crystal & case & functional & remark & reaction energy (each species adsorbed separately) [eV] \\
\hline
surface reaction cyclo[CH(SiCl$_3$)CHCHCHCH]* → (Cp)* + SiCl$_3$* on ZrSi$_2$(021) (Si-terminated, lattice axes ordered c < a < b) & - & rev-vdW-DF2 & not checked against measurements & -0.45 \\
the reaction SiH4* → SiH3* + H* on Si-terminated C54-TiSi2(111) precovered with 6.6 I per nm² & 1.36 nm² cell & rev-vdW-DF2 & not checked against measurements; the surface itself rearranges; an adsorbed state may be short-lived & 0.19 \\
reaction SiH$_4$* → SiH$_3$* + H* on Si-terminated tetragonal WSi$_2$(112) precovered with 4.0 N(CH$_3$)$_2$ per nm² & 1.24 nm² cell & r2SCAN+rVV10//rev-vdW-DF2 & not checked against measurements & -0.76 \\
reaction HI* + O* → OH* + I* on Sc/Si-terminated ScSi(010) (axes c < a < b) & - & r2SCAN+rVV10//rev-vdW-DF2 & not checked against measurements & -2.55 \\